First-principles data

At the HSE06@PBE level, a nanosheet of ordered Sn0.5Ge0.5Se0.5Te0.5 (+1.6% uniaxial strain in its plane, at right angles to a shortest lattice vector, other dimensions held) (remark: doubtful: the step to a band edge, which was taken from another method's bands, may not hold here) shows an ionization energy of 4.02 eV.
According to LDA, a nanosheet of SnS (+1.6% uniaxial strain along a shortest lattice vector) (remark: doubtful: the k-points may have missed a band edge, or a crossing of bands) has an ionization energy of 4.84 eV.
According to HSE06, a sheet of BiSbTe3 (remark: doubtful) has an ionization energy of 5.55 eV.
At the PBEsol level, a nanosheet of InSbTe3 (remark: doubtful) shows an ionization energy of 4.85 eV.
According to PBE, a nanosheet of Pt3SSe5 (on the lattice of Sn3SSe5) (remark: doubtful) has an ionization energy of 5.83 eV.
At the PBE level, a sheet of AgBP2S6 (+1.5% biaxial strain in its plane) shows an ionization energy of 5.81 eV.
At the PW91 level, a nanosheet of CdF2 (+1% biaxial strain in its plane) shows an ionization energy of 8.84 eV.
At the PBE+SOC level, a nanosheet of ordered In0.5Ga0.5Te (remark: doubtful) shows an ionization energy of 4.89 eV.